When AlInS2 (C2) is calculated with DFT-HSE06 (remark: doubtful), the me* is 0.39 m_0.
We ran HSE03 on a 2D sheet of thiodithiazyl dichloride (P2_1) (1 layer) and found that its me* is 0.81 m_0.
We ran optB88-vdW on Ge4N4SO (Cm) and found that its me* is 0.32 m_0.
When Mo2WS3Te3 (Cm) is calculated with HSE06+D3(BJ) (remark: doubtful), the me* is 0.51 m_0.
When GaInTeS5 (P1) is calculated with DFT-r2SCAN, the me* is 1.12 m_0.
When Cd2ZnMg3Se3Te3 (Cm) is calculated with MS-B86bl, the me* is 0.14 m_0.
We ran optB88-vdW on HfAgLiBa2S5 (P-1) and found that its me* is 0.50 m_0.
We ran DFT-r2SCAN on Cu3Na3P2Se2S6 (P1) and found that its me* is 0.33 m_0.
We ran HSE06+D3 on a 2D sheet of In2TeSe (P6_3mc) (2 layers) and found that its me* is 0.17 m_0.
We ran DFT (LDA) on Al3Ga2As4Sb (Imm2) and found that its me* is 0.06 m_0.
We ran SG4 on Ga5PAs3Sb (Cm) (remark: doubtful: the gap is so narrow that the bands may be inverted) and found that its me* is 0.03 m_0.
We ran r2SCAN+D3(BJ) on Ba2HfOS3 (Immm) and found that its me* is 0.59 m_0.